r2SCAN gives Cu2GeTeS2 (space group Cc) a formation energy of -0.30 eV per atom.

r2SCAN+rVV10 predicts that K2UTeO7 (space group P21/c) has a shear modulus of 29 GPa and a Young's modulus of 73 GPa.

rev-vdW-DF2 gives sphalerite-type CdTe a formation energy of -0.39 eV per atom. Experimentally, CdTe (F-43m) has a formation enthalpy of -99.6 kJ/mol (298 K).

r2SCAN gives the (001) facet of Pt4Cu3Si (platinum copper silicide) (space group I4/mmm) a work function of 4.54 eV.

r2SCAN+rVV10 predicts that Pr4OsAg intermetallic (space group F-43m) has a shear modulus of 17 GPa and a Young's modulus of 47 GPa.

r2SCAN+rVV10 gives Sc5O7 (scandium oxide) (space group C2/m) a density of 3.82 g/cm³, an energy above competing phases of 68 meV/atom, a cohesive energy of 7.16 eV/atom and a states at Fermi level of 0.14 per eV per atom.

LDA predicts that L12 Pt3Sn (space group Pm-3m) has a net magnetic moment of 0.00 μB per atom.

r2SCAN gives a dilute Re solute in Ti4N5 (titanium nitride) (space group I4/m) a heat of solution of Re of -0.28 eV, a heat of solution of Re at saturation of -0.14 eV and a change of volume by one atom of Re of -0.6 Å³.

an estimate of Ce³⁺'s light (r2SCAN+U ΔSCF and a learned potential's force constants, scaled to measurement) gives KLuMgSe3 (potassium lutetium magnesium selenide) (space group Cmcm) an estimated energy of Ce³⁺'s 5d-4f emission of 2.48 eV.

r2SCAN+rVV10 predicts that Zn2AsN3 (space group Cmc21) has a shear modulus of 88 GPa and a Young's modulus of 226 GPa.

r2SCAN+U+rVV10 predicts that MnGe2Se4 (space group C2/m) has a formation energy of -0.40 eV per atom.

r2SCAN gives the (116) facet of Ti4WIr3 intermetallic (space group I4/mmm) a surface energy of 2.62 J/m².